At the r2SCAN meta-GGA level, LaTiAlGe2 (No. 119) shows an interband contribution to ε_2 at 0.5 eV of 67, an interband contribution to ε_2 at 0.75 eV of 36, an interband contribution to ε_2 at 1 eV of 22, an interband contribution to ε_2 at 1.25 eV of 22, an interband contribution to ε_2 at 1.5 eV of 28 and an interband contribution to ε_2 at 2 eV of 21.
At the r2SCAN meta-GGA level, Mn2Fe3Ge (I41/amd) shows an interband contribution to ε_2 at 0.5 eV of 64, an interband contribution to ε_2 at 0.75 eV of 57, an interband contribution to ε_2 at 1 eV of 40, an interband contribution to ε_2 at 1.25 eV of 38, an interband contribution to ε_2 at 1.5 eV of 38 and an interband contribution to ε_2 at 2 eV of 29.
According to r2SCAN meta-GGA, Ca2Ag2Ga3 (No. 12) has an interband contribution to ε_2 at 0.5 eV of 70, an interband contribution to ε_2 at 0.75 eV of 56, an interband contribution to ε_2 at 1 eV of 43, an interband contribution to ε_2 at 1.25 eV of 30, an interband contribution to ε_2 at 1.5 eV of 22 and an interband contribution to ε_2 at 2 eV of 18.
According to r2SCAN meta-GGA, SrMnIrSi2 (No. 119) has an interband contribution to ε_2 at 0.5 eV of 25, an interband contribution to ε_2 at 0.75 eV of 29, an interband contribution to ε_2 at 1 eV of 20, an interband contribution to ε_2 at 1.25 eV of 18, an interband contribution to ε_2 at 1.5 eV of 16 and an interband contribution to ε_2 at 2 eV of 15.
According to r2SCAN meta-GGA, TiTaB3 (No. 63) has an interband contribution to ε_2 at 0.5 eV of 50, an interband contribution to ε_2 at 0.75 eV of 40, an interband contribution to ε_2 at 1 eV of 34, an interband contribution to ε_2 at 1.25 eV of 32, an interband contribution to ε_2 at 1.5 eV of 28 and an interband contribution to ε_2 at 2 eV of 20.
According to r2SCAN meta-GGA, CoPtBe2 (No. 225) has an interband contribution to ε_2 at 3 eV of 15 and an interband contribution to ε_2 at 5 eV of 5.8.
According to r2SCAN meta-GGA, Nb2MnCo9 (No. 123) has an interband contribution to ε_2 at 0.5 eV of 61, an interband contribution to ε_2 at 0.75 eV of 52, an interband contribution to ε_2 at 1 eV of 54, an interband contribution to ε_2 at 1.25 eV of 50, an interband contribution to ε_2 at 1.5 eV of 37 and an interband contribution to ε_2 at 2 eV of 36.
According to r2SCAN meta-GGA, Ti3Co2In (No. 123) has an interband contribution to ε_2 at 3 eV of 23 and an interband contribution to ε_2 at 5 eV of 11.
According to r2SCAN meta-GGA, Ca5Si3 (No. 140) has an interband contribution to ε_2 at 3 eV of 12 and an interband contribution to ε_2 at 5 eV of 5.6.
At the r2SCAN meta-GGA level, perovskite-type LuRh3B shows an interband contribution to ε_2 at 3 eV of 14 and an interband contribution to ε_2 at 5 eV of 8.9.
At the r2SCAN meta-GGA level, Sc3Ag2Zn (No. 123) shows an interband contribution to ε_2 at 3 eV of 8.5 and an interband contribution to ε_2 at 5 eV of 7.3.
According to r2SCAN+rVV10, Sc4BiSb3 (No. 139) has an interband contribution to ε_2 at 3 eV of 15 and an interband contribution to ε_2 at 5 eV of 7.3.
At the r2SCAN+rVV10 level, Y8Ge3Te5 (No. 166) shows an interband contribution to ε_2 at 0.5 eV of 5.9, an interband contribution to ε_2 at 0.75 eV of 1.2, an interband contribution to ε_2 at 1 eV of 1.3, an interband contribution to ε_2 at 1.25 eV of 5.0, an interband contribution to ε_2 at 1.5 eV of 8.8 and an interband contribution to ε_2 at 2 eV of 11.
According to r2SCAN meta-GGA, Co2Ni5Ir (No. 71) has an interband contribution to ε_2 at 0.5 eV of 103, an interband contribution to ε_2 at 0.75 eV of 74, an interband contribution to ε_2 at 1 eV of 49, an interband contribution to ε_2 at 1.25 eV of 43, an interband contribution to ε_2 at 1.5 eV of 43 and an interband contribution to ε_2 at 2 eV of 30.
At the r2SCAN meta-GGA level, Ba3AgTe2O9 (P-3m1) shows an interband contribution to ε_2 at 3 eV of 2.6 and an interband contribution to ε_2 at 5 eV of 1.5.
According to r2SCAN meta-GGA, Ba6Cd2In (No. 69) has an interband contribution to ε_2 at 3 eV of 4.7 and an interband contribution to ε_2 at 5 eV of 2.4.
At the r2SCAN meta-GGA level, HfTi3Al2 (No. 164) shows an interband contribution to ε_2 at 0.5 eV of 23, an interband contribution to ε_2 at 0.75 eV of 19, an interband contribution to ε_2 at 1 eV of 28, an interband contribution to ε_2 at 1.25 eV of 27, an interband contribution to ε_2 at 1.5 eV of 26 and an interband contribution to ε_2 at 2 eV of 22.
According to r2SCAN meta-GGA, LaRu2Ga5 (No. 71) has an interband contribution to ε_2 at 3 eV of 10 and an interband contribution to ε_2 at 5 eV of 9.2.
At the r2SCAN meta-GGA level, Ag4In2Ga (No. 156) shows an interband contribution to ε_2 at 3 eV of 6.0 and an interband contribution to ε_2 at 5 eV of 2.9.
According to r2SCAN meta-GGA, Y2CoCuGe4 (No. 38) has an interband contribution to ε_2 at 3 eV of 15 and an interband contribution to ε_2 at 5 eV of 9.9.
According to r2SCAN meta-GGA, Ti2PtN (Cmcm) has an interband contribution to ε_2 at 3 eV of 19 and an interband contribution to ε_2 at 5 eV of 10.
At the r2SCAN meta-GGA level, La3RhIr (No. 12) shows an interband contribution to ε_2 at 3 eV of 15 and an interband contribution to ε_2 at 5 eV of 8.0.
At the r2SCAN meta-GGA level, B6C (No. 166) shows an interband contribution to ε_2 at 3 eV of 10 and an interband contribution to ε_2 at 5 eV of 2.0.
At the r2SCAN+rVV10 level, La8P3OS4 (No. 166) shows an interband contribution to ε_2 at 3 eV of 4.9 and an interband contribution to ε_2 at 5 eV of 6.3.